At the PBE level, an Al atom occupying a Si lattice site (Al_Si) (site 1 of 3) in ordered Si0.5Ge0.5 [Imm2] (1 in every 15 substituted) (remark: doubtful: it includes the strain energy of another functional's geometry) shows a substitution energy of 0.6 eV.

At the PBE+D3(BJ) level, a sheet of Sn3GeSe8 [P-3m1] (2 layers) shows a VBM depth below vacuum of 5.8 eV.

According to PBE, the (11-20) surface plane of ordered CdS0.5Se0.5 [P3m1] (10.5 Å thick) (remark: doubtful: it includes the strain energy of another functional's geometry) has a surface energy per unit area of 0.3 J/m^2.

At the vdW-DF-cx level, the (110) surface plane of ordered Ge0.5Si0.5O2 [C2221] (5.1 Å thick) (remark: doubtful: it includes the strain energy of another functional's geometry) shows a surface energy per unit area of 0.7 J/m^2.

At the PBEsol+D3 level, Ga2AlAs3 [Cc] shows an average volume per atom of 23 Å^3/atom.

According to PBEsol, a slab model of the (001) surface of MgCuAl2 (thickness ≈ 14 Å, Ti substituted for the outermost Al) has a mean NN distance of 2.545 Å, a geometric thickness (center to center of the outermost atoms) of 13.48 Å and a distance from a substituent to the closest unsubstituted atom of the slab of 2.494 Å.

According to PBE, the (10-10) surface of IrCo [P63/mmc] (6.9 Å film) (remark: not the ground state; doubtful) has a net magnetization of 1.0 Bohr magnetons per atom.

At the MS2 level, the neutral Ga vacancy (V_Ga) in In2GaAlN4 [Pm] (pure-element reservoirs, 32-atom supercell) (remark: doubtful: it includes the strain energy of another functional's geometry) shows an energy of formation of 6.0 eV.